Computed values

1. Cu1 Ga1 S6 Ti2 (R3): DFT (PBEsol) (remark: doubtful: the gap is so narrow that the bands may be inverted) electron band mass 0.57 mₑ
2. LiAgCrO4 (I-4): vdW-DF2 electron band mass 2.18 mₑ